| compound | symmetry | functional | result |
|---|---|---|---|
| NbPtSi | P-62m | r2SCAN | EFG Vzz (Nb) -6.16 ×10²¹ V/m²; Nb-site field-gradient asymmetry parameter 0.32; Nb NQCC (absolute value) 47.7 MHz; highest pure quadrupole resonance frequency of niobium 7.88 MHz |
| KNiOs2O8 | C2/m | r2SCAN+U | EFG Vzz (K) -3.87 ×10²¹ V/m²; K-site field-gradient asymmetry parameter 0.46; K NQCC (absolute value) 5.64 MHz; highest pure quadrupole resonance frequency of potassium 2.92 MHz; EFG Vzz (Ni) -7.87 ×10²¹ V/m²; Ni-site field-gradient asymmetry parameter 0.05 |
| Ga2InSn | Pmmn | r2SCAN | dNN(Ga–Ga) 2.67 Å; shortest Ga–Sn distance 2.85 Å; shortest In–Ga distance 2.91 Å |
| C22H28Br2N4O2PdS2 | P-1 | HSE06 | calculated energy band gap 3.17 eV |
| GaNi9Si2 | P4/mmm | r2SCAN | magnetisation μ0M 0.13 T; Fermi-level spin polarization -77 % |
| ordered CsI0.2Br0.8 | Immm | r2SCAN+rVV10 shifted to the HSE06 gap | optical absorption edge at 1 μm⁻¹ (direct transitions only) 5.25 eV; calculated excess of the optical onset over the energy gap 0.25 eV; optical absorption edge at 10 μm⁻¹ (direct transitions only) 5.81 eV; direct absorption coefficient at 589 nm 0.00 per μm; theoretical maximum power conversion efficiency of a 0.5 μm thick solar cell from direct absorption 0.0 % |
| CCo2La2Sn2 | C2/m | r2SCAN | imaginary part of the interband dielectric function at 0.5 eV 30; imaginary part of the interband dielectric function at 0.75 eV 22; imaginary part of the interband dielectric function at 1 eV 19; imaginary part of the interband dielectric function at 1.25 eV 22; imaginary part of the interband dielectric function at 1.5 eV 21; imaginary part of the interband dielectric function at 2 eV 16 |
| C3Co3V4Zr2 | C2/c | r2SCAN | shortest V–C distance 2.00 Å; shortest Zr–C distance 2.31 Å; shortest V–Co distance 2.53 Å |